Simulation summary

compound	case	functional	remark	result
CH2CNC adsorbed on Ru(0001) precovered with 3.9 CN per nm²	1.02 nm² cell	r2SCAN+rVV10//rev-vdW-DF2	the same calculation in rev-vdW-DF2 missed its lab check on clean surfaces; the layer rearranges into a higher form than its reference, and a lower one may exist	formation energy relative to CH4(g), NH3(g) and H2(g) 4.79 eV; change in adsorbate binding energy from the clean surface (positive = weakened, negative = strengthened) 0.65 eV
C2H5* on Mo(111)	-	optB88-vdW//rev-vdW-DF2	the same calculation in rev-vdW-DF2 missed its lab check	formation energy w.r.t. CH4(g) + H2(g) 0.62 eV
CHNH2* on Rh(111)	-	rev-vdW-DF2	this method missed its lab check	formation energy relative to CH4(g), NH3(g) and H2(g) 0.53 eV
F occupying the oxygen site in a-InGaZnO4 cooled from the melt at 3 K/ps	O site, bond lengths before defect formation: 1.82 Å to Ga, 1.91 Å to Zn, 2.07 Å to In, ε_F at CBM, vs. ½F2 and ½O2	DD-PBE0	a learned potential made the glass; not checked against measurements; one site in one model	defect formation energy, q = +1 0.24 eV